rhombohedral LaAlO₃ (space group R-3c, #167), germanium interstitial migration, path: the lowest for long-range travel along one line, charge +4 / r2SCAN meta-GGA (remark: rough, as the host's stress is far from linear; a rival form or path lies close; it may have changed its form; not checked against measurements) / activation energy for migration in the most favorable orientation, uniaxially stressed along [100] to +1% strain 1.385 eV